DD-PBE0 on HSE06 geometries predicts that Ta(Sn)-Ga(Sn) in cassiterite (tin dioxide) (charge +1, spin 1/2, about Cs symmetry, nucleus: Sn with 6 O at 2.06 to 2.07 Å, 4.66 Å from the atom with the most spin) (remark: the isotropic part lacks core polarization) has an isotropic ¹¹⁹Sn hyperfine coupling a of 13.4 MHz and an axial ¹¹⁹Sn hyperfine coupling b (A∥ = a + 2b) of 0.38 MHz.